We ran r²SCAN on Pt5GeSb (space group P4/mmm, #123) and found that its density is 16.74 g/cm³, its energy above competing phases is 56 meV/atom, its cohesive energy is 5.25 eV/atom and its states at Fermi level is 0.46 per eV per atom.
We ran r²SCAN on Nb3Ga (space group P4/mmm) and found that its density is 8.23 g/cm³, its cohesive energy is 5.69 eV/atom and its states at Fermi level is 0.788 per eV per atom.
When IrZnAl2 (space group P4/mmm, #123) is calculated with r²SCAN+rVV10, the density is 9.05 g/cm³, the cohesive energy is 4.61 eV/atom and the states at Fermi level is 0.251 per eV per atom.
When Ba4Fe4(PO4)(SO4)7 (space group P1) is calculated with r²SCAN+U, the density is 3.92 g/cm³ and the energy above competing phases is 24 meV/atom.
When NbNi5 (space group F-43m) is calculated with r²SCAN, the density is 9.21 g/cm³, the energy above competing phases is 11 meV/atom, the cohesive energy is 5.13 eV/atom and the states at Fermi level is 0.59 per eV per atom.
As measured, Zn4Be3Si3O12S (P-43n) has a density of 3.64 g/cm³ (genthelvite, calculated from X-ray cell). We ran r²SCAN on Zn4Be3Si3O12S (space group P-43n) and found that its density is 3.73 g/cm³, its energy above competing phases is -27 meV/atom and its cohesive energy is 5.49 eV/atom.
We ran r²SCAN+rVV10 on K2ZnBe2Te4 (space group Pnma, #62) and found that its density is 4.34 g/cm³ and its cohesive energy is 3.09 eV/atom.
We ran r²SCAN+U on Ba6Mn5V2O3(PO4)(P2O7)5 (space group P1, #1) and found that its density is 4.17 g/cm³.
We ran r²SCAN on Zr12Al3N4 (space group Pmm2, #25) and found that its density is 5.98 g/cm³, its energy above competing phases is 71 meV/atom, its cohesive energy is 6.18 eV/atom and its states at Fermi level is 0.45 per eV per atom.
We ran r²SCAN on CaPt4P6 (space group R-3, #148) and found that its density is 8.90 g/cm³, its energy above competing phases is 6 meV/atom and its cohesive energy is 5.03 eV/atom.
When Cu2HgO4 (space group P-1, #2) is calculated with r²SCAN, the density is 7.07 g/cm³, the energy above competing phases is 79 meV/atom and the cohesive energy is 3.29 eV/atom.
We ran r²SCAN on BaLa3SbTe3 (space group P4/mmm, #123) and found that its density is 6.01 g/cm³, its energy above competing phases is 47 meV/atom, its cohesive energy is 4.71 eV/atom and its states at Fermi level is 0.41 per eV per atom.
We ran r²SCAN+rVV10 on Cs2ZnInBi2 (space group P3m1) and found that its density is 5.90 g/cm³, its energy above competing phases is 79 meV/atom, its cohesive energy is 2.18 eV/atom and its states at Fermi level is 0.27 per eV per atom.
We ran r²SCAN on RuBe5 (space group F-43m) and found that its density is 4.63 g/cm³, its energy above competing phases is 93 meV/atom, its cohesive energy is 4.43 eV/atom and its states at Fermi level is 0.52 per eV per atom.
When Li4SiO4 (P21/m) is measured, the density is 2.388 g/cm³ (ceramic, biphasic sample with nominal 50 mol% Li2TiO3, XRD Rietveld refinement). We ran r²SCAN on Li4SiO4 (space group Cmcm, #63) and found that its density is 2.48 g/cm³, its energy above competing phases is -33 meV/atom and its cohesive energy is 5.03 eV/atom.
When Zr4O2N3 (space group P-3m1, #164) is calculated with r²SCAN, the density is 6.26 g/cm³, the cohesive energy is 7.16 eV/atom and the states at Fermi level is 0.321 per eV per atom.